Computed values

a-InGaZnO₄ (low density, 5.24 g/cc), O atom (bonded to 1 In and 2 Zn at 1.86 to 2.05 Å), defect-free, quenched sample 8
functional: r²SCAN with semicore states
remark: such values missed their lab check; a learned potential made the glass
oxygen-17 quadrupolar coupling C_Q: 5.27 MHz